DFT results

| compound | space group | system | theory | result |
|---|---|---|---|---|
| rhombohedral CuBiSeTe | R-3m, #166 | - | r²SCAN+D3(BJ) | lattice parameter a 4.212 Å; lattice parameter c 41.47 Å; volumetric mass density 7.491 g/cm^3; mean nearest-neighbour distance 2.716 Å |
| tetragonal xenon(II) fluoride | I4/mmm, #139 | [001] axis strained uniaxially by -0.75% | mBEEF | calculated E_g (direct) 3.757 eV |